Simulation summary

Compound  Functional  Remark  hop frequency per pathway on the terrace at 25 °C [s⁻¹]  hop frequency per pathway on the terrace at 100 °C [s⁻¹]  hop frequency per pathway on the terrace at 250 °C [s⁻¹]  hop frequency per pathway on the terrace at 400 °C [s⁻¹]
lone In adatom at a square-microfaceted A step on Al(111)  transition-state theory on r²SCAN+rVV10  this method missed its lab check on barriers; only a scale, as the barrier is under 3 kT  4.6e+11  5.4e+11  6.4e+11  7e+11